Simulation summary

Compound  System  Method  Remark  Result
AlN (aluminium nitride)  complex formed by H in an interstitial position and Be at the Al position, charge -1, spin 1/2, about Cs symmetry, nucleus: N with 4 Al at 1.87 to 1.92 Å and 1 H at 2.14 Å, 2.14 Å from the atom with the most spin  DD-PBE0 on HSE06 geometries  this charge is never the stable one  isotropic hyperfine parameter A_iso of ¹⁴N 11.0 MHz; ¹⁴N dipolar HFCC A_dip (A∥ = A_iso + 2A_dip) 2.95 MHz; quadrupolar coupling constant CQ for nitrogen-14 0.14 MHz; site spin magnetisation (Voronoi-cell integration) 0.052 electrons
GaN (gallium mononitride)  Pt at the Ga position, charge +1, spin 1, about Cs symmetry, nucleus: N with 3 Ga at 1.95 to 1.96 Å and 1 Pt at 2.11 Å, 2.11 Å from the atom with the most spin  HSE06  the ground state is unsure  isotropic hyperfine parameter A_iso of ¹⁴N 18.5 MHz; ¹⁴N dipolar HFCC A_dip (A∥ = A_iso + 2A_dip) 6.76 MHz; quadrupolar coupling constant CQ for nitrogen-14 1.59 MHz; EFG asymmetry (Vxx − Vyy)/Vzz 0.14; site spin magnetisation (Voronoi-cell integration) 0.335 electrons; s-orbital spin population in the atom's PAW sphere 0.016 electrons